Q: What does DFT-r2SCAN give for the BeZnSi₂As₄ (121) surface [I4̄]?
A: The surface energy is 0.97 J/m².

Q: What does DFT-r2SCAN give for the TlLaTe₄ (001) surface [P4/nbm] (remark: may be polar)?
A: The surface energy is 0.34 J/m².

Task: estimate the DFT-r2SCAN result for the (110) surface of NaErCl4 [P2/c].
Answer: surface energy 0.21 J/m²

Task: estimate the DFT-r2SCAN result for the BaIrO₂ (110) surface [Cmcm].
Answer: surface energy 0.60 J/m²

Task: estimate the DFT-r2SCAN result for the (113) surface of Ti3Mo3B4 [Amm2].
Answer: surface energy 3.23 J/m²

Task: estimate the DFT-r2SCAN result for the (111) surface of Ni [Fm-3m] (no spin).
Answer: surface energy 2.30 J/m²
In experiments on Ni (Fm-3m), the mean surface energy is 1.86 J/m² (in ultra high vacuum or helium).

Task: estimate the r²SCAN+rVV10 result for the Ag₂HgSnTe₂Se₂ (001) surface [P1].
Answer: surface energy 0.39 J/m²

Task: estimate the DFT-PBEsol result for the (11-22) surface of La5Ge3 [P63/mcm].
Answer: surface energy 0.88 J/m²